Formula & Symmetry & System & Functional & Remark & Result \\
\hline
luzonite-type Ga$_{0.75}$Al$_{0.25}$As & - & Re at the Al position, chemically ordered alloy & r²SCAN with HSE06 band edges & - & E$_{ZPL}$ (electron capture, initial charge +1) 1.27 eV; E$_{rel}$ (e⁻ capture at q = +1) 0.08 eV; FWHM at room temperature of the luminescence from electron capture by a centre of charge +1 0.16 eV \\
displacement of 4 H$_{2}$O from [Bi(H$_{3}$SiO$_{4}$)(H$_{2}$O)$_{7}$]²⁺(aq) by H$_{3}$SiO$_{4}$⁻(aq) to form [Bi(H$_{3}$SiO$_{4}$)$_{2}$(H$_{2}$O)$_{3}$]⁺(aq) & - & ligand, in any protonation state: silicate & ωB97M-V/C-PCM//B3LYP-D4 with no outer waters & the same calculation in ωB97M-V/SMD missed its lab check & log10 K$_{assoc}$ at T = 25 °C 20.8 \\
bare TiN(100) & - & band of the Mo-Cl stretch of Cl bonded to Mo and Ti (mixed with the motion of the slab's own bonds; 2 modes per cell) at the reacting site after the step MoO2Cl2 → MoO2Cl* + Cl*, A$_{cell}$ = 1.2 nm² & r²SCAN+rVV10 & not checked against measurements; the product may have lower forms; less sure, as it couples to atoms that were held & out-of-plane IR intensity per cell 12 km/mol \\
H adatom on acetylacetonate-covered Mo(110) (1.7 ligands nm⁻²) & - & 1.75 nm² cell, acac: acetylacetonate & optB88-vdW//rev-vdW-DF2 & the same calculation in rev-vdW-DF2 missed its lab check on clean surfaces; the search may have missed a lower arrangement of the layer & formation energy with H$_{2}$(g) as the reference state -0.74 eV \\
reaction Ru(Me-amd)2(CO)2* → Ru(Me-amd)(CO)2* + Me-amd* on Ru(0001) precovered with 3.8 NH per nm² & - & 1.59 nm² cell, Me-amd: N,N'-dimethylacetamidinate & rev-vdW-DF2 & this method missed its lab check on clean surfaces' barriers; the barrier may be far too high, as the path may not begin at the reactant's lowest pose; DFT didn't follow the whole path & activation energy from the adsorbed reactant 0.56 eV; saddle-point energy with respect to the gaseous reactant -3.15 eV \\
($\bar{1}$11) facet of monoclinic HfO$_{2}$ hydroxylated to 2.3 terminal and 2.3 bridging OH sites per nm² & - & band of the bend of OH bonded to two Hf (the highest in wavenumber of 4 such; one mode per cell) at the reacting site after the step O-H* + RuCp2 → O-Ru(C5H5)* + CpH, A$_{cell}$ = 1.3 nm² & rev-vdW-DF2 & such values missed their lab check in r2SCAN+rVV10; the product may have lower forms & harmonic vibrational wavenumber ν̃ 1052 1/cm \\
Σ3 (111) symmetric tilt grain boundary about the [1$\bar{1}$0] axis in CsCl-type RuAl, with Ti substituting for Al & - & GB solute coverage = 1.62 atoms nm⁻² & r²SCAN & not checked against measurements; the solute's site lies off the boundary plane & segregation energy at the most favourable site relative to the corresponding bulk RuAl site, negative if bound 0.27 eV \\
the reaction Cu(P(CH3)3)Cp(g) + 1/6 (CH3)3CNH2(g) → Cu(s) + CpH(g) + P(CH3)3(g) + 1/6 CH3CCH(g) + 1/6 HCN(g) & - & - & CCSD(T) with measured sublimation enthalpies & - & heat of reaction at 298 K (ΔH) 1.02 eV \\
perovskite-type SrTiO$_{3}$ in which calcium replaces 6 of the strontium atoms and hafnium replaces 6 of the titanium atoms in 8 formula units & - & P1, one SQS, σ$_{ij}$ = 0, pseudocubic frame with a ≤ b ≤ c & PBEsol on r²SCAN+rVV10 geometries & not checked against measurements & average strontium Born charge along a 2.42 e; mean strontium dynamical effective charge along the b axis 2.48 e; mean Sr Born charge Z* parallel to the c axis 2.52 e; average calcium Born charge along a 2.41 e; mean calcium dynamical effective charge along the b axis 2.45 e; mean Ca Born charge Z* parallel to the c axis 2.49 e \\
alpha-Al2O3 & R-3c & Pt migration by the interstitial mechanism, path: the lowest for long-range travel, charge 0 & HSE & depends on the cell's size; a rival form or path lies close; not checked against measurements & activation volume for migration (positive when the barrier increases with pressure) -0.5 Å3; rate of change of the diffusion barrier with equibiaxial tensile strain in the (001) plane -40 meV/%; minimum strain derivative of the migration barrier over orientations, uniaxial stress along [100] (tensile strain positive) -62 meV/%; maximum strain derivative of the migration barrier over orientations, uniaxial stress along [100] (tensile strain positive) 24 meV/% \\
α-cristobalite SiO$_{2}$(101) with a single-silanol density of 4.9 nm⁻² & - & band of the O-C stretch of CH bonded to two C and O (mixed with the rock of CH3 bonded to C; the higher in wavenumber of 2 such; one mode per cell) at the reacting site after the step O-SiMe3* + [AlMe2(OiPr)]2 → O-Al2Me3(OiPr)2* + SiMe4 (earlier: SiMe3(NMe2) binds at O-H and loses NMe2 as HNMe2), A$_{cell}$ = 1.6 nm² & GGA-PBEsol & not checked against measurements; the product may have lower forms; rough, from few k-points & IR intensity per cell summed over both in-plane directions 1.0 km/mol \\
Ir & Fm$\bar{3}$m & decohesion at a (111) layer of zinc atoms substituting for iridium, 3.91 Zn atoms/nm² (1 per 4 primitive surface cells), charge-neutral supercell, cleaved between atomic layers 2.22 Å apart & r²SCAN & - & cleavage stress σ at an opening of 0.25 Å (unrelaxed) 34.5 GPa; cleavage stress σ at an opening of 0.45 Å (unrelaxed) 40.1 GPa; cleavage stress σ at an opening of 0.65 Å (unrelaxed) 37.3 GPa; cleavage stress σ at an opening of 0.9 Å (unrelaxed) 29.7 GPa; cleavage stress σ at an opening of 1.4 Å (unrelaxed) 15.3 GPa; cleavage stress σ at an opening of 2.2 Å (unrelaxed) 4.54 GPa \\
fluorine substituting for oxygen in amorphous indium zinc oxide with In:Zn = 1:2 & - & - & r²SCAN & a learned potential made the glass; not checked against measurements; some of the neutral vacancies are shallow in r2SCAN, and may ionise in a larger cell & standard deviation over sites of the Fermi level, counted upwards from the conduction band minimum, at which the ion takes two electrons and parts into a neutral O vacancy and a distant ion (charge +1) 0.24 eV \\
GeSe$_{2}$ with an amorphous structure & - & one Kr atom, at one cell's bottleneck, in a ring of 10 Ge and 10 Se atoms, centred 2.55 Å from the nearest atom of the undisturbed glass, closest contact Kr to Se 3.10 Å & rev-vdW-DF2 on r²SCAN+rVV10 geometries & not checked against measurements; a learned potential made the glass & activation energy for permeation, from the gas phase to the top of the easiest path through the glass 0.51 eV; activation energy for diffusion, from the most stable site to the top of the easiest path through the glass 0.70 eV \\
cubic InP & F$\bar{4}$3m & migration of the Ga interstitial, path: the lowest for long-range travel, charge +3 & HSE & the same calculation in r2SCAN missed its lab check & activation volume for migration (positive when the barrier increases with pressure) 9.6 Å3; biaxial strain sensitivity of the activation energy for migration, (001) plane, tension positive, signed minimum over orientations -59 meV/%; rate of change of the diffusion barrier with equibiaxial tensile strain in the (001) plane, highest value over orientations 2 meV/%; minimum strain derivative of the migration barrier over orientations, uniaxial stress along [110] (tensile strain positive) -29 meV/%; maximum strain derivative of the migration barrier over orientations, uniaxial stress along [110] (tensile strain positive) 23 meV/% \\
Ni at the Σ3(111)[1$\bar{1}$0] coherent twin boundary in fcc Al & - & Al-site substitution, solute areal density 7.24 nm⁻² & LAK + Landauer transport & the same calculation in r2SCAN missed its lab check on pure metals' clean boundaries; the solute hardly binds there; the solute's site lies off the boundary plane; may not be converged & ΔRA relative to the clean boundary 0.344 fΩ m²; AR 0.479 fΩ m²; 1 − T̄ (T̄ = mean electron transmission probability) 39.6 %; G/A (Landauer) 0.8268 ×10¹⁵ S/m² \\